Task: estimate the PBEsol on rescaled r2SCAN geometries result for (111) cleavage with Cd replacing Rh atoms at the fracture plane in rhodium in Fm-3m, #225 (4.0 Cd per nm² or 1 per 4 primitive cells of the plane, neutral cell, cut between atomic planes 2.19 Å apart) (remark: not checked against measurements; may be of another magnetic state).
Answer: change in unrelaxed cleavage energy per Cd atom with respect to the pristine crystal -0.87 eV, σ_max of the rigid traction–separation curve (estimated at the r²SCAN peak position) 33.1 GPa and relative change in peak traction compared with the pure crystal, estimated at the r2SCAN peak opening -12.5 %